1. an isolated pair of neutral Co and Y atoms, lowest electronic state found, relative to the separate atoms: scalar-relativistic PBE0 (remark: not checked against measurements) two-body interaction energy at 0.25 Å separation 10697.7 eV, two-body interaction energy at 0.3 Å separation 7010.9 eV, two-body interaction energy at 0.35 Å separation 4653.3 eV, two-body interaction energy at 0.4 Å separation 3234.0 eV, two-body interaction energy at 0.45 Å separation 2320.3 eV, two-body interaction energy at 0.5 Å separation 1690.4 eV
2. hydroxylated hexagonal La2O3(0001), with 10.0 OH per nm², C atom (in C9H17N2Zr; bonded to 3 H and N; one of 4 alike) of the adsorbed product of the step O-H* + ZrCp(NMe2)3 → O-Zr(C5H5)(NMe2)2* + HNMe2, coverage 0.83 per nm²: r2SCAN on r2SCAN+rVV10 geometries (remark: one of several forms of this termination; the surface is metastable, as it has a lower form; the product may have lower forms; a little less sure, as it converged slowly) Bader atomic charge q(C) in the core-hole final state, hole charge counted -0.75 e, change in adsorbate Bader electron population from the ground state to the core-hole state (overestimates electron transfer) 0.12
3. gaseous PF3, name: phosphorus trifluoride: ωB97M-V//ωB97X-D3(BJ) (remark: not checked against measurements; the ion is at best metastable) adiabatic electron affinity -0.36 eV, anion vertical electron detachment energy (VEDE) 2.29 eV
4. EtSH adsorbed on hydroxylated wurtzite ZnO(0001), with 5.6 bridging OH per nm², coverage 0.92 per nm², intact: r2SCAN+rVV10 (remark: the slab has an unscreened polarization field; at best metastable, as a reacted form is lower in r2SCAN+rVV10; a bond of the surface opens) shortest S_ads–Zn_surf bond distance 2.44 Å, shortest S-H···O hydrogen bond length, from adsorbate H to acceptor O 2.21 Å, largest change in sulfur-hydrogen bond length on adsorption 0.019 Å, largest change in sulfur-carbon bond length on adsorption 0.012 Å